Within rev-vdW-DF2, Ir(111) with adsorbed SiHOC(CF3)(CHC(CF3)(O)) is found to have a q_Bader(ads) of 0.01 e, a ΔΦ upon adsorption (1 adsorbate per 1.61 nm²) of 0.23 eV and a maximum harmonic vibrational wavenumber of the adsorbate of 2936 1/cm.

a 6-atom Al cluster on bare TiN(111), ending in Ti (unreacted with the surface) was studied in RPBE (remark: the same calculation in r2SCAN+rVV10 missed its lab check; a larger cell may hold a lower, longer shape; the slab's magnetism may be an artefact), where its energy of the heaped or upright form less the flat-lying form equals 1.05 eV.

gaseous TiCl3(OMe)⁺ (doublet, cation of: trichloro(methoxo)titanium) was studied in ωB97X-D3(BJ), where its zero-point vibrational energy (ZPVE) equals 1.262 eV.

Within HSE06 ΔSCF, an O atom (bonded to 2 Al at 1.73 to 1.83 Å with an angle of 131°; 4.6 Å from the defect's centre; 2.7 Å into the amorphous Al2O3 from the interface) at an As vacancy (charge +3; 1.9 Å into the In0.5Ga0.5As from the interface) in a stack of Al2O3-covered, cation-terminated In0.5Ga0.5As(001) (remark: atoms' shifts narrowly missed their lab check; one small model of the interface; the alloy is an ordered stand-in; includes a wider rearrangement of the stack; a bond of the stack has broken; not converged with the cell's size) is found to have a change in the same atom's O 1s binding energy on introducing the defect of 0.67 eV.

A freestanding (111) thin film (t = 1.15 nm) of aluminium (Al) [Fm-3m, cubic] (5 atomic layers, with 7.3 Cl atoms/nm² adsorbed in an ordered layer on the top face, 300 K, current along [1-21]) was studied in r²SCAN (remark: not checked against measurements; the adsorbed atoms are so close that they probably repel and overlap), where its ballistic-limit G/W equals 13.5 G₀/nm, its Sharvin conductance per unit cross section GSh/A equals 0.909 ×10¹⁵ S/m², its bulk-normalized ballistic conductance per area equals 0.638, its conductivity normalised by its bulk value at the same constant τ equals 0.393 and its G_bal/G_bal,clean along the same crystal direction equals 0.635.

the reaction Al(N(CH3)2)3* + TiCpCl3* → Al(N(CH3)2)3Cl* + TiCpCl2* on Al-terminated Al3Ti(110) was studied in r2SCAN+rVV10//rev-vdW-DF2 (remark: the same calculation in rev-vdW-DF2 missed its lab check; may include the slab's own magnetism), where its ΔE‡ from the separately adsorbed reactants equals 1.10 eV.

Within r2SCAN+rVV10, the reaction O-H* + GaMe3 → O-GaMe2* + CH4 (first ligand exchange) on OH-covered a-SiO2 with 4.1 OH sites per nm² (1.45 nm² cell) (remark: one patch of a glass that a learned potential made) is found to have a ZPE correction to the activation energy relative to the adsorbed state of -0.11 eV, a ΔZPE‡ relative to the separated reactants of -0.05 eV, a ΔZPE_ads (pre-reaction state) of 0.06 eV and a ZPE correction to the reaction energy from separated reactants to separated products of 0.01 eV.

Within r2SCAN+rVV10//rev-vdW-DF2, bond scission in SiCl2N(CH3)2* yielding SiClN(CH3)2* + Cl* on Si-terminated TiSi(210) (axes chosen so that b < c < a) (remark: the same calculation in rev-vdW-DF2 missed its lab check) is found to have an activation barrier relative to the adsorbed reactant of 0.06 eV.

the gas-phase dissociative electron attachment e⁻ + WMe6 → WMe5⁻ + CH3 was studied in PBE0-D3(BJ)//ωB97X-D3(BJ) (remark: not checked against measurements), where its reaction threshold energy from thermochemistry at 0 K equals 0.64 eV.

SiH2* decomposition to SiH* + H* over Co/Si-terminated CoSi(100) with 12.8 atoms/nm² of predeposited silicon (1.17 nm² cell) was studied in harmonic transition-state theory on RPBE//rev-vdW-DF2 (remark: the surface itself rearranges), where its log10 of the forward rate coefficient in s⁻¹ at 200 °C equals 4.5, its log10 of the forward rate coefficient in s⁻¹ at 300 °C equals 6.0 and its log10 of the forward rate coefficient in s⁻¹ at 400 °C equals 7.0.

the exit-channel complex of the gas-phase RhF6 + SiH2Cl2 → RhClF5 + SiH2ClF ligand exchange (quartet) was studied in ωB97X-D3(BJ), where its Rh-F internuclear distance for the bond broken in going from reactants to products equals 3.66 angstrom, its Rh-F Mayer bond order (bond broken by the reaction) equals 0.00, its Si-Cl internuclear distance for the bond broken in going from reactants to products equals 2.30 angstrom, its Si-Cl Mayer bond order (bond broken by the reaction) equals 0.64, its Rh-Cl internuclear distance for the bond formed in going from reactants to products equals 2.32 angstrom and its Mayer bond order (MBO) of the Rh–Cl bond created during the reaction equals 0.74.

Within PBEsol on HSE06 geometries, Cu at a substitutional site (Cu(C)) in cubic diamond (carbon) (charge 0, spin 3/2, about Td symmetry, nucleus: C with 4 C at 1.54 to 1.55 Å, 2.96 Å from the atom with the most spin, mean of 12 alike) is found to have a carbon-13 contact hyperfine coupling of 1.84 MHz, a ¹³C anisotropic hyperfine parameter b (A∥ = a + 2b) of -0.36 MHz and a spin density integrated over the atom's Voronoi cell of 0.011 electrons.

Within ωB97M-V//ωB97X-D3(BJ), the gas-phase dissociative electron attachment e⁻ + GeH3(OSiMe3) → GeH2(OSiMe3) + H⁻ (remark: not checked against measurements) is found to have a reaction threshold energy from thermochemistry at 0 K of 2.73 eV.

an M-phase (P21/c) HfO2 (100) film with 6 layers of metal ions and vacuum on both sides (1×2 cell, bare) was studied in LDA on r2SCAN+rVV10 geometries (remark: not checked against measurements), where its surface energy σ (mean of both faces) equals 2.0 J m-2, its energy with respect to the bulk monoclinic (P21/c) phase equals 575.7 meV per cation and its magnitude of the vacuum-level step across the film equals 0.00 eV.

An O atom (bonded to 1 In and 2 Ga; 3.37 Å from the defect) at an O vacancy (charge 0; the missing O was bonded to 2 In and 2 Ga; nearest metals Ga at 1.5 Å, Ga at 1.9 Å, In at 2.4 Å, In at 2.5 Å and Zn at 3.5 Å) in a-InGaZnO (In:Ga:Zn = 4:2:3) was studied in HSE06 on r2SCAN geometries (remark: such values missed their lab check; a learned potential made the glass; it may ionize in a larger cell), where its ¹⁷O C_Q equals -4.58 MHz.

the reaction 1/2 [RhCl3]2(g) + 3/2 HCOOH(g) → Rh(s) + 3/2 CO2(g) + 3 HCl(g) was studied in CCSD(T) with measured sublimation enthalpies, where its heat of reaction at 298 K (ΔH) equals -2.70 eV.